Simulation summary

We ran r²SCAN+rVV10//rev-vdW-DF2 on the reaction Mo(N(CH3)2)4* → Mo(N(CH3)2)3* + N(CH3)2* on Mo(110) precovered with 11.4 H per nm² (1.75 nm² cell) (remark: the same calculation in rev-vdW-DF2 missed its lab check on clean surfaces' barriers) and found that its forward activation barrier from the adsorbed reactant is 0.19 eV, its ETS − E(gas-phase reactant) is -3.11 eV and its difference in gas-referenced transition-state energy between the covered and clean surfaces (covered − clean) is 1.24 eV.

We ran HSE06 ΔSCF on r²SCAN geometries on S on N's site next to a vacancy of N in wurtzite AlN [P63mc] (charge 0, atom: S with 4 Al at 2.21 to 2.31 Å, part of the defect) (remark: such values missed their lab check, which had only other elements) and found that its S 2p binding energy minus that of sulfur substituting for nitrogen in charge state +1 is -0.58 eV.

We ran r²SCAN-D4//ωB97X-D3(BJ) on gaseous W(CO)2⁺ (quartet, cation of: dicarbonyltungsten) (remark: the doublet is spin-contaminated, so the true gap may differ much; a ground state's spin is unsure) and found that its electronic spin-state splitting E_doublet − E_quartet is 0.48 eV.

When the aqueous cleavage of the Si-O bond of Si(OSiH3)2F-OSiH3 (a cluster model of SiO2) by water (helped by NH4⁺) (3 further explicit waters, etchant at 1 mol/L, associative path) is calculated with ωB97M-V/SMD//B3LYP-D4 (remark: this method missed its lab check), the electronic energy of the pre-reaction complex with respect to the separated reactants is -37.7 kJ/mol, the relative electronic energy of TS1 (Si–O bond forming, separated reactants = 0) is -18.6 kJ/mol, the electronic energy of intermediate 1 (adduct) referenced to the infinitely separated reactants is -28.7 kJ/mol, the electronic energy of the second transition state (hydrogen transfer) with respect to the isolated reactants is -13.7 kJ/mol, the electronic energy of the adduct intermediate IM2 with respect to the separated reactants is -16.9 kJ/mol and the TS3 electronic energy (H transfer, vs. free reactants) is -8.1 kJ/mol.